Calculated properties

Task: estimate the rev-vdW-DF2//r²SCAN+rVV10 result for the reaction SiH3* → SiH2* + H* (decomposition of an adsorbed fragment; the group's H moves to a surface Si atom that is three or more bonds from its site, and its Si atom bonds to a surface Si atom that is two bonds from its site) at the two atoms of one dimer (Si-SiH3 and Si-H) on otherwise clean Si(001)-2×1, with one C atom just under the site (2.36 nm² cell) (remark: r2SCAN+rVV10 missed its lab check on barriers; a state with two lone dangling bonds may have a lower, spin-polarized form; the path was followed in a higher electronic state).
Answer: activation energy E_a 0.88 eV and barrier for the reverse reaction 1.77 eV

Task: estimate the RPBE+D4 result for Mo substituting for Si at the coincidence interface of tetragonal MoSi2(110) with two sheets of graphene (one antisite atom per 0.71 nm², matched at 4:13 surface cells, rotated by 13.9°, graphene strained by 2.1% and 1.8%) (remark: not checked against measurements; an idealized interface, with no sites tried inside the graphene; the antisite atom relaxes over 1 Å off that site).
Answer: lowest segregation energy, referenced to a substitutional site in bulk MoSi2 (negative values favour segregation) -3.30 eV

Task: estimate the a collision-limit estimate on ωB97M-V//PBE0-D3(BJ) with Lindemann falloff result for the gas-phase reaction Ru(Me-amd)2(CO)2 → Ru(Me-amd)2(CO) + CO (Me-amd: N,N'-dimethylacetamidinate) (remark: not checked against measurements).
Answer: upper-limit log10 k (k in s⁻¹) at 300 °C with 100 Pa of N2 as bath gas 4.2

Task: estimate the PBEsol ΔSCF on HSE06 geometries result for the mean line of the regular O atoms inside the monoclinic HfO2 in a stack of monoclinic HfO2(001) film on an amorphous SiO2 substrate (remark: one small model of the interface).
Answer: core-level O 1s binding energy (from the valence band maximum of monoclinic HfO2, calibrated to one measured line) 528.53 eV